{"formula": "InGaS2", "sg": "No. 186", "xc": "DFT-LDA", "volume per atom [Å³/atom]": 23}